DFT results

| Formula | Functional | Remark | V_t shift [V] | Extra thickness [Å] | Energy per cation relative to the crystalline oxide [eV] |
|---|---|---|---|---|---|
| amorphous SiO2/largely crystalline HfO2 with an oxide layer of 50% Al and 50% Ca | r2SCAN | a learned potential made the glass | -0.407 | 1.993 | -0.230 |
| amorphous SiO2/largely crystalline HfO2 with an oxide layer of 75% Sc and 25% Y | r2SCAN | a learned potential made the glass | -0.136 | 2.207 | 0.161 |
| amorphous-SiO2/mostly crystalline HfO2 interface with an oxide layer of Dy and Nb in a 75:25 ratio | r2SCAN | a learned potential made the glass | -0.320 | 2.732 | -0.075 |